DFT results

BaScAs [P4/nmm, no. 129]; r2SCAN+rVV10; Drude plasma frequency: 2.19 eV; root-mean-square Fermi velocity: 2.88 ×10⁵ m/s; product of electrical resistivity ρ and carrier mean free path λ: 32.0 ×10⁻¹⁶ Ω m²; ħω_p,min: 1.87 eV; largest principal value of ωp: 2.33 eV; resistivity × MFP along the best axis: 27.8 ×10⁻¹⁶ Ω m²
CaMg₃Cu₈ [R3m, no. 160]; r2SCAN; Drude plasma frequency: 5.28 eV; root-mean-square Fermi velocity: 6.19 ×10⁵ m/s; product of electrical resistivity ρ and carrier mean free path λ: 12.2 ×10⁻¹⁶ Ω m²; ħω_p,min: 4.87 eV; largest principal value of ωp: 6.02 eV; resistivity × MFP along the best axis: 10.1 ×10⁻¹⁶ Ω m²
NbNiB [C2/m, no. 12]; r2SCAN; Drude plasma frequency: 3.93 eV; root-mean-square Fermi velocity: 4.06 ×10⁵ m/s; product of electrical resistivity ρ and carrier mean free path λ: 13.8 ×10⁻¹⁶ Ω m²; ħω_p,min: 3.33 eV; largest principal value of ωp: 4.25 eV; resistivity × MFP along the best axis: 12.5 ×10⁻¹⁶ Ω m²
Ba₃AgRu₂O₉ [P3̄m1, no. 164]; r2SCAN; Drude plasma frequency: 1.11 eV; root-mean-square Fermi velocity: 1.20 ×10⁵ m/s; product of electrical resistivity ρ and carrier mean free path λ: 53.2 ×10⁻¹⁶ Ω m²; ħω_p,min: 0.22 eV; largest principal value of ωp: 1.35 eV; resistivity × MFP along the best axis: 36.1 ×10⁻¹⁶ Ω m²
TaCrAl [Amm2, no. 38]; r2SCAN; Drude plasma frequency: 1.51 eV; root-mean-square Fermi velocity: 1.50 ×10⁵ m/s; product of electrical resistivity ρ and carrier mean free path λ: 35.2 ×10⁻¹⁶ Ω m²; ħω_p,min: 1.39 eV; largest principal value of ωp: 1.58 eV; resistivity × MFP along the best axis: 31.9 ×10⁻¹⁶ Ω m²
Zr6Ge2B [P-62m]; r2SCAN; Drude plasma frequency: 2.75 eV; root-mean-square Fermi velocity: 2.76 ×10⁵ m/s; product of electrical resistivity ρ and carrier mean free path λ: 20.2 ×10⁻¹⁶ Ω m²; ħω_p,min: 1.98 eV; largest principal value of ωp: 3.86 eV; resistivity × MFP along the best axis: 11.3 ×10⁻¹⁶ Ω m²
MgSb₃ [Cmcm, no. 63]; r2SCAN+rVV10; Drude plasma frequency: 4.35 eV; root-mean-square Fermi velocity: 5.95 ×10⁵ m/s; product of electrical resistivity ρ and carrier mean free path λ: 17.3 ×10⁻¹⁶ Ω m²; ħω_p,min: 2.81 eV; largest principal value of ωp: 6.02 eV; resistivity × MFP along the best axis: 10.5 ×10⁻¹⁶ Ω m²
SrAu₁₁Sn [C2/m, no. 12]; r2SCAN; Drude plasma frequency: 4.86 eV; root-mean-square Fermi velocity: 8.27 ×10⁵ m/s; product of electrical resistivity ρ and carrier mean free path λ: 18.0 ×10⁻¹⁶ Ω m²; ħω_p,min: 4.33 eV; largest principal value of ωp: 5.32 eV; resistivity × MFP along the best axis: 15.2 ×10⁻¹⁶ Ω m²
Ca₂PdGa₃ [Fmmm, no. 69]; r2SCAN; Drude plasma frequency: 5.01 eV; root-mean-square Fermi velocity: 6.73 ×10⁵ m/s; product of electrical resistivity ρ and carrier mean free path λ: 14.4 ×10⁻¹⁶ Ω m²; ħω_p,min: 4.37 eV; largest principal value of ωp: 6.07 eV; resistivity × MFP along the best axis: 10.5 ×10⁻¹⁶ Ω m²
Ca₃MgAl [Pm3̄m, no. 221]; r2SCAN; Drude plasma frequency: 3.34 eV; root-mean-square Fermi velocity: 4.62 ×10⁵ m/s; product of electrical resistivity ρ and carrier mean free path λ: 21.8 ×10⁻¹⁶ Ω m²
LiRuGa₂ [Fm3̄m, no. 225]; r2SCAN; Drude plasma frequency: 6.73 eV; root-mean-square Fermi velocity: 7.77 ×10⁵ m/s; product of electrical resistivity ρ and carrier mean free path λ: 8.76 ×10⁻¹⁶ Ω m²
IrGe₂ [I4/mcm, no. 140]; r2SCAN; Drude plasma frequency: 5.50 eV; root-mean-square Fermi velocity: 7.91 ×10⁵ m/s; product of electrical resistivity ρ and carrier mean free path λ: 13.8 ×10⁻¹⁶ Ω m²; ħω_p,min: 4.79 eV; largest principal value of ωp: 5.82 eV; resistivity × MFP along the best axis: 12.6 ×10⁻¹⁶ Ω m²
CsPdPaSe3 [P21/m]; r2SCAN+rVV10; Drude plasma frequency: 0.91 eV; root-mean-square Fermi velocity: 1.37 ×10⁵ m/s; product of electrical resistivity ρ and carrier mean free path λ: 124 ×10⁻¹⁶ Ω m²; ħω_p,min: 0.11 eV; largest principal value of ωp: 1.56 eV; resistivity × MFP along the best axis: 43.5 ×10⁻¹⁶ Ω m²
ZrPd9Cu2 [P4/mmm]; r2SCAN; Drude plasma frequency: 3.64 eV; root-mean-square Fermi velocity: 2.95 ×10⁵ m/s; product of electrical resistivity ρ and carrier mean free path λ: 13.6 ×10⁻¹⁶ Ω m²; ħω_p,min: 3.45 eV; largest principal value of ωp: 3.73 eV; resistivity × MFP along the best axis: 13.6 ×10⁻¹⁶ Ω m²
LaY₂Al₂ [P4/mbm, no. 127]; r2SCAN; Drude plasma frequency: 2.63 eV; root-mean-square Fermi velocity: 2.98 ×10⁵ m/s; product of electrical resistivity ρ and carrier mean free path λ: 22.7 ×10⁻¹⁶ Ω m²; ħω_p,min: 2.28 eV; largest principal value of ωp: 3.22 eV; resistivity × MFP along the best axis: 15.0 ×10⁻¹⁶ Ω m²
NbMo₂ [Fmmm, no. 69]; r2SCAN; Drude plasma frequency: 7.80 eV; root-mean-square Fermi velocity: 8.59 ×10⁵ m/s; product of electrical resistivity ρ and carrier mean free path λ: 7.25 ×10⁻¹⁶ Ω m²; ħω_p,min: 7.51 eV; largest principal value of ωp: 8.06 eV; resistivity × MFP along the best axis: 6.79 ×10⁻¹⁶ Ω m²